Computed values

- 3C-SiC (F-43m), vacancy of C next to a vacancy of C, 3C polytype, charge +1, spin 1/2, about Cs symmetry, nucleus: C with 4 Si at 1.87 to 2.02 Å, 3.43 Å from the atom with the most spin, mean of 2 alike: HSE06 ¹³C isotropic hyperfine parameter a_iso 38.3 MHz, axial component b of the carbon-13 hyperfine tensor (A∥ = a + 2b) 4.53 MHz, N↑ − N↓ in the atom's Voronoi cell 0.048 electrons, s-projected spin magnetization within the atom's PAW sphere 0.006 electrons, p-orbital spin population in the atom's PAW sphere 0.025 electrons
- cubic diamond (carbon), carbon self-interstitial (C_i), charge +1, spin 1/2, about D2 symmetry, nucleus: C with 4 C at 1.41 to 1.58 Å, 1.41 Å from the atom with the most spin, mean of 4 alike: r2SCAN on HSE06 geometries (remark: in a test radical the isotropic part was over 25% off the all-electron value) ¹³C isotropic hyperfine parameter a_iso 19.9 MHz, axial component b of the carbon-13 hyperfine tensor (A∥ = a + 2b) 3.96 MHz